Q: What does r2SCAN+rVV10 give for GaN(0001) with a 3/4 ratio of F to top-layer Ga, after replacement of 1.0 N per nm² with 3 F per N (in-plane supercell area: 1.05 nm2) (remark: a rebuilt layer, which a real surface needn't reach; the polar slab has an unscreened field)?
A: The q_Ga from Bader analysis before modification, averaged over surface Ga that will bond to 1 added F is 1.77 e, the mean Bader charge of surface Ga bonded to 1 added F, after modification is 1.83 e, the ⟨d⟩ before modification (intact back bonds to F and N, surface Ga receiving 1 added F) is 1.939 angstrom and the mean back-bond length after the modification step for surface gallium bearing 1 added F (intact bonds to fluorine and nitrogen only) is 2.001 angstrom.